HSE06 hybrid DFT run on MgO in Fm-3m, N on O's site next to Na on Mg's site, charge 0, spin 1, about C2v symmetry finished: total magnesium spin population = 0.05 electrons, total nitrogen spin population = 1.58 electrons, total sodium spin population = 0.02 electrons, total oxygen spin population = 0.34 electrons
r2SCAN on HSE06 geometries run on tetragonal TiSrO3, complex of Ti-site Mg and an O vacancy defect, charge state +1, S = 1/2, at the O site coordinated by 4 Sr and 2 Ti at an average distance of 2.49 Å, approximately C1 symmetry (remark: this charge is never the stable one; some of the distortion may be the host's own) finished: total magnesium spin population = 0.00 electrons, total oxygen spin population = 1.08 electrons, total strontium spin population = -0.01 electrons, total titanium spin population = -0.07 electrons